compound & space group & functional & bulk modulus K [GPa] \\
\hline
CsPbAs & R3m, No. 160 & PET-OMAD-S+D3(BJ) (machine-learned potential) & 26 \\